{"compound": "RuAl1−xHfx (x = 0.767)", "space_group": "#221", "system": "random solid solution", "method": "r2SCAN meta-GGA", "mixing energy [meV/atom]": -16.9, "interaction parameter [eV per shared site]": -0.189, "density [g/cm³]": 12.63, "volume above Vegard's law [%]": 0.5}
{"compound": "Ni0.5Mg0.5O", "space_group": "Fm-3m", "system": "random alloy", "method": "r2SCAN+U", "mixing energy [meV/atom]": -7.2, "interaction parameter [eV per shared site]": -0.058, "density [g/cm³]": 5.19, "volume above Vegard's law [%]": -0.1}
{"compound": "Y2Mo0.75Ti1.25O7", "space_group": "#88", "system": "random solid solution", "method": "r2SCAN+U", "mixing energy [meV/atom]": 5.3, "interaction parameter [eV per shared site]": 0.126, "net spin moment [μB/atom]": 0.14, "density [g/cm³]": 5.31, "volume above Vegard's law [%]": 0.1}
{"compound": "CrxFe1−xB4 (x = 0.5)", "space_group": "#58", "system": "random solid solution", "method": "r2SCAN meta-GGA", "mixing energy [meV/atom]": -0.4, "interaction parameter [eV per shared site]": -0.009, "net spin moment [μB/atom]": 0.02, "density [g/cm³]": 4.46, "volume above Vegard's law [%]": 0.5}